Computed values

[transition-state theory with Eckart tunneling on PW6B95-D3(BJ)//ωB97X-D3(BJ)] the gas-phase protolysis B(CH3)3 + CH3OH → B(CH3)2(OCH3) + CH4 (remark: the same calculation in ωB97M-V missed its lab check on rates): log10 k_HPL at 100 °C (k in cm³/molecule/s) = -25.9, log10 k_HPL at 200 °C (k in cm³/molecule/s) = -23.6, log10 k_HPL at 300 °C (k in cm³/molecule/s) = -22.0, log10 k_HPL at 400 °C (k in cm³/molecule/s) = -20.8